Crystal & Space group & Case & Functional & Remark & Result \\
\hline
amorphous Al$_{2}$O$_{3}$ with 7.2×10¹⁴ OH/cm² & - & reaction O-H* + MoCp2H2 → O-MoH2(C5H5)* + CpH (MoCp2H2 = bis(cyclopentadienyl)dihydridomolybdenum) at a full inhibitor layer of bis(dimethylamino)dimethylsilane (bound by SiMe2(NMe2)2 + H* → SiC4H12N* + C2H7N; 1.8 per nm²), less one molecule per cell,, 1.11 nm² cell, gas at 10 Pa & transition-state theory on optB88-vdW//r²SCAN+rVV10 & not checked against measurements; one patch of a glass that a learned potential made; the slab has a lower form; with estimated vibrations & log10(net TOF / s⁻¹) at 150 °C, without competing reactions -9.3; log10(net TOF / s⁻¹) at 250 °C, without competing reactions -6.8; log10(net TOF / s⁻¹) at 350 °C, without competing reactions -5.9 \\
4H-SiC & P63mc & W on Si's site, 4H polytype, charge 0, spin 1, on the quasi-cubic site of Si, about C3v symmetry, nucleus: Si with 4 C at 1.87 to 1.91 Å, 3.03 Å from the atom with the most spin, mean of 3 alike & r²SCAN on HSE06 geometries & the isotropic part lacks core polarization & ²⁹Si isotropic hyperfine coupling constant -36.8 MHz; A$_{dip}$(²⁹Si) (A∥ = A$_{iso}$ + 2A_dip) -1.48 MHz \\
bare TiN(100) & - & Cl atom (bonded to Si, and to Ti of the surface; Cl-Si 2.39 Å, Cl-surface Ti 2.50 Å; one of 2 alike) of intact adsorbed Si(nPr)Cl3, coverage 0.86 per nm² & PBEsol ΔSCF on r²SCAN+rVV10 geometries & not checked against measurements; at best metastable, as a reacted form is lower; a bond of the surface opens & core-level Cl 2p3/2 binding-energy shift (relative to Cl bonded to Si in gaseous Si(nPr)Cl3, after adding the adsorbate-free surface's work function) -3.88 eV \\
gas-phase dissociative ionization e⁻ + NEtMe → CH3CH2NCH2 + H⁺ + 2 e⁻ & - & parent molecule: ethylmethylaminyl radical & r²SCAN-D4//ωB97X-D3(BJ) & not checked against measurements & thermochemical threshold E$_{th}$(0 K) 15.27 eV \\